Computed values

At the DFT-PBEsol level, a (010) slab of bowieite (Rh2S3) (8.9 Å slab) shows a work function of 5.6 eV. According to mBEEF, a substitutional Pb impurity at the Ga site (Pb_Ga) (site 2 of 2) in BaGa4O7 (Pmn21) (on 1 of 16 sublattice sites) has a net spin magnetic moment per cell of 1 μ_B and a largest local spin magnetic moment μ_spin of 0.305 μ_B.